Computed values

mitrofanovite Pt<sub>3</sub>Te<sub>4</sub>, element: Te / r²SCAN, initial state alone / average Te 3d5/2 binding energy in the initial-state approximation: 572.74 eV / span of 3d5/2 core-level energies over all tellurium sites without final-state effects: 0.01 eV
SrCaAu<sub>2</sub>Bi (Amm2, orthorhombic) / r²SCAN / E<sub>f</sub>: -0.86 eV atom⁻¹
CsTaB<sub>2</sub>O<sub>6</sub> (Pmn2<sub>1</sub>, orthorhombic) / PBEsol, harmonic / PBEsol frequency of the lowest zone-center optical mode (imaginary given as negative): 13 cm^-1 / PBEsol wavenumber of the highest mode at q = 0 with no LO-TO correction: 1508 cm^-1 / PBEsol-calculated frequency of the lowest-lying cell-doubling phonon (negative for an unstable mode): 14 cm^-1 / PBEsol frequency of the most unstable phonon mode (negative, or 0 if no mode is unstable): 0 cm^-1 / highest phonon frequency calculated with PBEsol: 1509 cm^-1 / centroid of the PBEsol phonon density of states: 492 cm^-1
LaTiN<sub>2</sub> (P4/nmm, tetragonal) / GGA-PBEsol / volume: 14.0 Å³ per atom
Li2CdSnTe4 (I-42m) / HSE / theoretical electronic band gap: 1.62 eV
TlIrI<sub>6</sub> (R-3, rhombohedral) / rev-vdW-DF2 / energy relative to competing phases: 122 meV/atom / total DOS at the Fermi energy: 1.32 per eV per atom
ordered SnTe<sub>0.5</sub>S<sub>0.5</sub> (Pmc2<sub>1</sub>, orthorhombic) / GGA-PBE / mass density: 5.44 g cm⁻³ / energy relative to competing phases: 45 meV/atom / cohesive energy E<sub>c</sub>: 3.28 eV atom⁻¹
Cs<sub>2</sub>BiReO<sub>6</sub> (R3m, rhombohedral), gap: HSE06, wavelength: 589, thickness: 500 / PBE with spin-orbit coupling, by independent particles and with the shift to HSE06's gap, where absorption reaches 1 per μm (remark: by direct transitions alone, 0.12 eV above the indirect gap) / photon energy at α = 1 × 10⁴ cm⁻¹ including spin-orbit coupling (SOC): 3.89 eV
niobium oxide dibromide (C2/m, monoclinic) / r²SCAN+D4 / theoretical min. direct gap: 1.03 eV
SrGa<sub>3</sub>Sn (I4mm, tetragonal) / r²SCAN / mass density: 5.79 g cm⁻³ / energy relative to competing phases: 59 meV/atom / cohesive energy E<sub>c</sub>: 3.11 eV atom⁻¹ / total DOS at the Fermi energy: 0.23 per eV per atom
SbPO4 (P21/m) / rev-vdW-DF2 / magnetic moment: 0.00 μ_B/atom
Ca<sub>2</sub>MgGaN<sub>3</sub> (Cm, monoclinic) / an optimally tuned hybrid with spin-orbit coupling / theoretical electronic band gap: 2.10 eV
CsRb2Au3As2 (R-3m) / HSE / theoretical min. direct gap: 1.83 eV
SrRhSn2 (Cmcm) / r²SCAN / magnetic moment: 0.00 μ_B/atom
Ni<sub>2</sub>BeH (I-4m2, tetragonal) / r²SCAN / mass density: 6.83 g cm⁻³ / cohesive energy E<sub>c</sub>: 4.06 eV atom⁻¹ / total DOS at the Fermi energy: 0.357 per eV per atom
SrAlSi3 (I4mm) / GGA-PBEsol / magnetic moment: 0.00 μ_B/atom
SrPd<sub>2</sub>Ag<sub>3</sub> (P6/mmm, hexagonal) / r²SCAN / 300 K resistivity of 8-nm-wide square nanowires calculated with the r²SCAN functional: 20.8 μΩ·cm
Ca2Cd2P2Te (R-3m) / r²SCAN+rVV10 with independent particles and r²SCAN+rVV10's gap, where absorption reaches 1 per μm / absorption onset (α = 1 μm⁻¹): 1.61 eV
Rb<sub>2</sub>TiWO<sub>6</sub> (R3m, rhombohedral) / HSE / theoretical min. direct gap: 3.95 eV
SrZn<sub>5</sub> (P6/mmm, hexagonal) / r²SCAN+rVV10, from the optical spectrum / ω<sub>p</sub>,intra: 6.07 eV
W<sub>3</sub>Mn<sub>3</sub>C (P4/mmm, tetragonal) / r²SCAN / mass density: 13.40 g cm⁻³ / energy relative to competing phases: 202 meV/atom / cohesive energy E<sub>c</sub>: 5.74 eV atom⁻¹ / total DOS at the Fermi energy: 0.60 per eV per atom
TlInCl<sub>2</sub> (R-3m, rhombohedral) / r²SCAN+rVV10 / mass density: 5.08 g cm⁻³ / energy relative to competing phases: 87 meV/atom / cohesive energy E<sub>c</sub>: 2.95 eV atom⁻¹
RaAgAu (P-6m2, hexagonal) / isotropic Eliashberg theory in PBEsol, with spin-orbit coupling / superconducting critical temperature T<sub>c</sub> (isotropic Migdal–Eliashberg, SOC included): 0.0 K
Mg<sub>2</sub>ZnF<sub>6</sub> (P321, trigonal), temperature: 300 / Boltzmann equation in PET-MAD, on a structure that the potential relaxed and DFT didn't / Λ<sub>50</sub> at 300 K (phonon BTE, MLIP): 32.2 nm